Simulation summary

Within r2SCAN + SOC, orthorhombic B1 C3 K2 N3 [No. 43] is found to have a magnitude of the valence-band spin splitting of 0.00 meV and a spin-splitting energy ΔE (CB) of 0.00 meV.
CuNbO3 [P-1] was studied in r2SCAN + SOC, where its magnitude of the valence-band spin splitting equals 0.00 meV, its linear spin-splitting coefficient for holes equals 0.00 eV Å, its spin-splitting energy ΔE (CB) equals 0.00 meV and its conduction-band spin-splitting coefficient α equals 0.00 eV Å.
tetragonal PZT 50/50 [No. 99] was studied in r2SCAN + SOC, where its magnitude of the valence-band spin splitting equals 8 meV, its linear spin-splitting coefficient for holes equals 0.07 eV Å, its spin-splitting energy ΔE (CB) equals 20 meV and its conduction-band spin-splitting coefficient α equals 0.41 eV Å.
orthorhombic B1 Bi3 S6 [No. 36] was studied in r2SCAN + SOC, where its magnitude of the valence-band spin splitting equals 16 meV, its linear spin-splitting coefficient for holes equals 0.10 eV Å and its spin-splitting energy ΔE (CB) equals 320 meV.
Within r2SCAN + SOC, triclinic C22H27CoO6Ti [No. 1] is found to have a magnitude of the valence-band spin splitting of 0.00 meV and a spin-splitting energy ΔE (CB) of 0.00 meV.
monoclinic H1 Na1 S3 [No. 4] was studied in r2SCAN + SOC, where its magnitude of the valence-band spin splitting equals 9 meV and its spin-splitting energy ΔE (CB) equals 6 meV.
trigonal Br6 Ce1 Li1 Na1 [No. 163] was studied in r2SCAN + SOC, where its magnitude of the valence-band spin splitting equals 0.00 meV, its linear spin-splitting coefficient for holes equals 0.00 eV Å, its spin-splitting energy ΔE (CB) equals 0.00 meV and its conduction-band spin-splitting coefficient α equals 0.00 eV Å.
triclinic C6H12N2O2S [No. 2] was studied in r2SCAN + SOC, where its magnitude of the valence-band spin splitting equals 0.00 meV, its linear spin-splitting coefficient for holes equals 0.00 eV Å, its spin-splitting energy ΔE (CB) equals 0.00 meV and its conduction-band spin-splitting coefficient α equals 0.00 eV Å.
Within r2SCAN + SOC, tetragonal Br2 I1 Pb1 Rb1 [No. 127] is found to have a magnitude of the valence-band spin splitting of 0.00 meV, a linear spin-splitting coefficient for holes of 0.00 eV Å, a spin-splitting energy ΔE (CB) of 0.00 meV and a conduction-band spin-splitting coefficient α of 0.00 eV Å.
Within r2SCAN + SOC, TiNb2O7 [Cm] is found to have a magnitude of the valence-band spin splitting of 2 meV and a spin-splitting energy ΔE (CB) of 0.00 meV.
SrSeS2 [C2/c] was studied in r2SCAN + SOC, where its magnitude of the valence-band spin splitting equals 0.00 meV, its linear spin-splitting coefficient for holes equals 0.00 eV Å, its spin-splitting energy ΔE (CB) equals 0.00 meV and its conduction-band spin-splitting coefficient α equals 0.00 eV Å.
Li3CuNb4O12 [P1] was studied in r2SCAN + SOC, where its magnitude of the valence-band spin splitting equals 59 meV and its spin-splitting energy ΔE (CB) equals 50 meV.
monoclinic C2H6P2S6 [No. 14] was studied in r2SCAN + SOC, where its magnitude of the valence-band spin splitting equals 0.00 meV, its linear spin-splitting coefficient for holes equals 0.00 eV Å, its spin-splitting energy ΔE (CB) equals 0.00 meV and its conduction-band spin-splitting coefficient α equals 0.00 eV Å.
Within r2SCAN + SOC, triclinic Al1 Bi1 Br6 [No. 2] is found to have a magnitude of the valence-band spin splitting of 0.00 meV, a linear spin-splitting coefficient for holes of 0.00 eV Å, a spin-splitting energy ΔE (CB) of 0.00 meV and a conduction-band spin-splitting coefficient α of 0.00 eV Å.
Within r2SCAN + SOC, orthorhombic Ba6 O1 S15 Ti5 [No. 20] is found to have a magnitude of the valence-band spin splitting of 0.00 meV, a linear spin-splitting coefficient for holes of 0.09 eV Å and a spin-splitting energy ΔE (CB) of 0.00 meV.
orthorhombic Ag2 Se1 Sn1 Te2 [No. 36] was studied in r2SCAN + SOC, where its magnitude of the valence-band spin splitting equals 120 meV, its linear spin-splitting coefficient for holes equals 2.6 eV Å, its spin-splitting energy ΔE (CB) equals 63 meV and its conduction-band spin-splitting coefficient α equals 2.0 eV Å.